Calculated properties

## LaCu<sub>2</sub>Zn<sub>10</sub> [P-1]
hybrid DFT (HSE06) results
electronic density of states near the Fermi level (within about 0.4 eV): 0.278 states/eV per atom

## CuAl2-type Cr<sub>2</sub>B
rev-vdW-DF2 results
electronic density of states near the Fermi level (within about 0.4 eV): 0.845 states/eV per atom

## Ta6VMo5C2N6 [P4mm], middle pair
DFT (r2SCAN) results
electronic density of states near the Fermi level (within about 0.4 eV): 0.429 states/eV per atom
E<sub>int</sub> of the pair (< 0 for attraction): -0.129 eV

## Zr<sub>6</sub>Sn<sub>2</sub>O [P4/mnc], Hf on the Zr site (HfZr) (13-fold site), 1 in 24
DFT (r2SCAN) results
electronic density of states near the Fermi level (within about 0.4 eV): 0.633 states/eV per atom